Calculated properties

Calculations on C₅H₃NOS (space group P2₁/c) with r2SCAN+rVV10 yield an elastic constant (C11) of 15.6 GPa, an elastic constant (C12) of 4.9 GPa, an elastic constant (C13) of 8.8 GPa, an elastic constant (C22) of 63.3 GPa, an elastic constant (C23) of 4.9 GPa and an elastic constant (C33) of 15.0 GPa. Calculations on BaGeS₃ (space group P2₁/c) with r2SCAN+rVV10 yield an elastic constant (C46) of -4.8 GPa. Calculations on Mg₆PdZn₅ (space group P2/m) with r²SCAN yield an elastic constant (C44) of 59.6 GPa, an elastic constant (C55) of 11.6 GPa, an elastic constant (C66) of 57.4 GPa, an elastic constant (C15) of 5.5 GPa, an elastic constant (C25) of -3.6 GPa and an elastic constant (C35) of -4.6 GPa. Calculations on C₉H₆Cu₃O₉ (space group P2₁/m) with r2SCAN+rVV10 yield an elastic constant (C46) of 14.7 GPa. With r2SCAN+rVV10, we obtain for K₂LaP₂S₇ (space group P2₁/c) an elastic constant (C44) of 11.5 GPa, an elastic constant (C55) of 19.7 GPa, an elastic constant (C66) of 7.0 GPa, an elastic constant (C15) of 7.6 GPa, an elastic constant (C25) of 3.8 GPa and an elastic constant (C35) of 9.8 GPa. Calculations on ZrNbSi (space group Pnma) with r²SCAN yield an elastic constant (C11) of 264 GPa, an elastic constant (C12) of 124 GPa, an elastic constant (C13) of 85.3 GPa, an elastic constant (C22) of 242 GPa, an elastic constant (C23) of 97.8 GPa and an elastic constant (C33) of 319 GPa. Calculations on Zr₃Co₂Zn₃ (space group P6̄2m) with r²SCAN yield an elastic constant (C11) of 155 GPa, an elastic constant (C12) of 94.3 GPa, an elastic constant (C13) of 96.2 GPa, an elastic constant (C33) of 154 GPa and an elastic constant (C44) of 59.5 GPa. With r²SCAN, we obtain for HfWSi (space group Pnma) an elastic constant (C11) of 350 GPa, an elastic constant (C12) of 182 GPa, an elastic constant (C13) of 108 GPa, an elastic constant (C22) of 280 GPa, an elastic constant (C23) of 139 GPa and an elastic constant (C33) of 413 GPa. With r2SCAN+U, we obtain for Mg₂SnVO₆ (space group P1) an elastic constant (C11) of 326 GPa, an elastic constant (C12) of 125 GPa, an elastic constant (C13) of 107 GPa, an elastic constant (C22) of 311 GPa, an elastic constant (C23) of 113 GPa and an elastic constant (C33) of 300 GPa. Calculations on Rb3K2InBr6 (space group C2/m) with r2SCAN+rVV10 yield an elastic constant (C46) of -3.5 GPa. With r²SCAN, we obtain for Ti₂MnFePt₂Al₂ (space group P4̄m2) an elastic constant (C11) of 342 GPa, an elastic constant (C12) of 107 GPa, an elastic constant (C13) of 140 GPa, an elastic constant (C33) of 312 GPa, an elastic constant (C44) of 118 GPa and an elastic constant (C66) of 82.9 GPa. With r2SCAN+rVV10, we obtain for BaSn₂P₂ (space group R3̄m) an elastic constant (C11) of 103 GPa, an elastic constant (C12) of 26.1 GPa, an elastic constant (C13) of 29.8 GPa, an elastic constant (C33) of 66.3 GPa, an elastic constant (C44) of 48.7 GPa and an elastic constant (C14) of -21.6 GPa.